indium zinc oxide (amorphous, 2 In per 1 Zn), In atom (bonded to 5 O; 3.14 Å from the defect) at an O vacancy (charge +2; the missing O was bonded to 2 In and 1 Zn; nearest metals In at 2.4 Å, Zn at 2.6 Å, In at 2.8 Å, In at 3.0 Å and In at 3.1 Å); r2SCAN (remark: not checked against measurements; a learned potential made the glass; without the cell's charged background, about 0.2 eV higher per unit of positive charge; with the core hole its sign may differ); In 1s BE shift (initial state only) vs. mean In BE of the defect-free film 0.13 eV; In 1s BE shift (initial state only, same atom, defective minus pristine) 0.12 eV
amorphous In-Ga-Zn oxide (In:Ga:Zn = 2:1:3), In atom (bonded to 6 O; 3.91 Å from the defect) at an O vacancy (charge +2; the missing O was bonded to 2 In and 2 Zn; nearest metals In at 2.4 Å, In at 2.4 Å, Zn at 2.6 Å, Zn at 3.4 Å and Zn at 3.5 Å); r2SCAN (remark: not checked against measurements; a learned potential made the glass; without the cell's charged background, about 0.2 eV higher per unit of positive charge; with the core hole its sign may differ); In 1s BE shift (initial state only) vs. mean In BE of the defect-free film -0.07 eV; In 1s BE shift (initial state only, same atom, defective minus pristine) 0.02 eV
indium gallium oxide (amorphous, 2 In per 1 Ga), In atom (bonded to 6 O; 3.50 Å from the defect) at interstitial H (charge +1; as a hydroxyl; nearest metals In at 2.5 Å, In at 2.5 Å, In at 2.6 Å, In at 2.9 Å and Ga at 3.0 Å); r2SCAN (remark: not checked against measurements; a learned potential made the glass; without the cell's charged background, about 0.2 eV higher per unit of positive charge; with the core hole its sign may differ); In 1s BE shift (initial state only) vs. mean In BE of the defect-free film -0.06 eV; In 1s BE shift (initial state only, same atom, defective minus pristine) 0.01 eV
amorphous In-Ga-Zn oxide (In:Ga:Zn = 3:1:1), In atom (bonded to 5 O; 3.19 Å from the defect) at an O vacancy (charge +2; the missing O was bonded to 2 In and 1 Ga; nearest metals Ga at 2.1 Å, In at 2.2 Å, In at 2.3 Å, In at 3.2 Å and Zn at 3.3 Å); r2SCAN (remark: not checked against measurements; a learned potential made the glass; includes a lasting rearrangement of the glass; without the cell's charged background, about 0.2 eV higher per unit of positive charge; with the core hole its sign may differ); In 1s BE shift (initial state only) vs. mean In BE of the defect-free film -0.14 eV; In 1s BE shift (initial state only, same atom, defective minus pristine) -0.21 eV
amorphous indium gallium zinc oxide with an atomic ratio of In:Ga:Zn = 2:3:1, In atom (bonded to 5 O; 3.96 Å from the defect) at interstitial H (charge -1; as a hydroxyl; nearest metals In at 2.3 Å, Ga at 2.5 Å, Ga at 2.6 Å, Ga at 2.7 Å and Zn at 3.0 Å); r2SCAN (remark: not checked against measurements; a learned potential made the glass; metals trap two of the electrons, and in HSE06 such forms are almost never as stable as charge +1; includes a lasting rearrangement of the glass; without the cell's charged background, about 0.2 eV higher per unit of positive charge; with the core hole its sign may differ); In 1s BE shift (initial state only) vs. mean In BE of the defect-free film 0.45 eV; In 1s BE shift (initial state only, same atom, defective minus pristine) 0.06 eV